Computed values

At the LAK level, Ti2SbAsTe5 (No. 156) shows a density of electronic states g(E) within roughly 0.2 eV on either side of the Fermi level of 0.737 states/eV per atom.
At the DFT-PBEsol level, Hf5C2N3 (I4/mmm) (-1.2% uniaxial strain along [001]) shows a volume of 12 A^3/atom.